Q: What does DFT (r2SCAN) give for orthorhombic Cu2 Ge1 S4 Sr1 (I222, #23)?
A: The calculated least direct gap is 0.59 eV.